Simulation summary

Al₆PdCa (P4/mmm) | HSE | density of states N(E) averaged over approximately EF ± 0.2 eV: 0.257 states/eV per atom | polycrystalline shear modulus in the Voigt-Reuss-Hill approximation: 38.81 GPa | polycrystalline Young's modulus (Hill): 100.2 GPa | elastic stiffness constant C11: 139.6 GPa | elastic stiffness constant C12: 21.88 GPa | elastic stiffness constant C13: 72.61 GPa
ZnNiTe (F4̄3m) | HSE | density of states N(E) averaged over approximately EF ± 0.2 eV: 0.175 states/eV per atom | Fermi-surface average of vF: 5.087 10⁵ m/s
TiPb₂Se₂S₂ (Fmm2), in the unit cell of Cd₂TiSe₂S₂ | rVV10 | density of states N(E) averaged over approximately EF ± 0.2 eV: 0.163 states/eV per atom
ZnRh₂Si (P4/mmm) | WC | density of states N(E) averaged over approximately EF ± 0.2 eV: 0.363 states/eV per atom | Fermi-surface average of vF: 5.173 10⁵ m/s
RhTa₅ (P4/mmm), -1% (001) biaxial strain | r²SCAN+SOC | density of states N(E) averaged over approximately EF ± 0.2 eV: 0.776 states/eV per atom | strain-induced change in total energy: 3.349 meV atom⁻¹ | avg. in-plane stress (+ = tension): -3.066 GPa
Mo₂NbSi₆ (C222) | LDA | density of states N(E) averaged over approximately EF ± 0.2 eV: 0.277 states/eV per atom
Zr2Cu2GeSiAs2 (P-4m2) | HSE | density of states N(E) averaged over approximately EF ± 0.2 eV: 0.100 states/eV per atom
InPt₂TiSr (I4̄m2), in the unit cell of SrTiPt₂Al | rVV10 | density of states N(E) averaged over approximately EF ± 0.2 eV: 1.027 states/eV per atom
ZnPd₃In₂ (P4/mmm) | r²SCAN+rVV10 | density of states N(E) averaged over approximately EF ± 0.2 eV: 0.327 states/eV per atom
V₂TiCN₂ (Cm) | AM05 | density of states N(E) averaged over approximately EF ± 0.2 eV: 0.736 states/eV per atom
AuCuPdTi (I4̄m2) | PBEsol+SOC | density of states N(E) averaged over approximately EF ± 0.2 eV: 0.772 states/eV per atom | maximum spin magnetic moment on a single atom: 0.296 μB | maximum on-site orbital magnetic moment (absolute value): 0.052 μB
Mn₂Hg₂CdO₅ (R3m) | SCAN+rVV10 | density of states N(E) averaged over approximately EF ± 0.2 eV: 0.172 states/eV per atom | spin polarization ratio near the Fermi energy: 56.86 % | maximum spin magnetic moment on a single atom: 4.331 μB
AuAs (Imma), on the lattice of AuP | PBEsol+D3(BJ) | density of states N(E) averaged over approximately EF ± 0.2 eV: 0.046 states/eV per atom
SrHfSb (I4/mmm) | SG4 | density of states N(E) averaged over approximately EF ± 0.2 eV: 0.890 states/eV per atom | polycrystalline shear modulus in the Voigt-Reuss-Hill approximation: 30.13 GPa | polycrystalline Young's modulus (Hill): 74.43 GPa | elastic stiffness constant C11: 88.85 GPa | elastic stiffness constant C12: 44.66 GPa | elastic stiffness constant C13: 29.86 GPa
Mg4Cu3Ga (P4/mmm) | r²SCAN | density of states N(E) averaged over approximately EF ± 0.2 eV: 0.272 states/eV per atom
HfNiGe (P63mc) | WC | density of states N(E) averaged over approximately EF ± 0.2 eV: 0.247 states/eV per atom